DFT results

Within r2SCAN, CaMn4O8 (P21/c) is found to have a V/N of 10.8 A^3/atom.
wurtzite-derived Zn2SbN3 was studied in r2SCAN, where its V/N equals 12.9 A^3/atom.